CF4 adsorbed on a bare NiSi(010) slab, Pnma convention with the shortest lattice constant along b (molecular adsorption, coverage 0.89 nm⁻²) was studied in r²SCAN+rVV10 (remark: the thin slab distorts; the surface is metastable, as it has a lower form), where its net charge of the adsorbed species by Bader partitioning equals -0.04 e and its ΔΦ equals -0.12 eV.
Within rev-vdW-DF2, CCHN adsorbed on NiAl(110) exposing both Al and Ni atoms is found to have a net charge of the adsorbed species by Bader analysis of -2.19 e, a work function shift on adsorption at 1 adsorbate per 0.94 nm² of -0.22 eV and a highest adsorbate normal-mode frequency (harmonic approximation) of 3005 cm-1.